KLiNb2O6 [R3] was studied in SevenNet-0 (machine-learned potential), where its atomic volume equals 13 A^3/atom.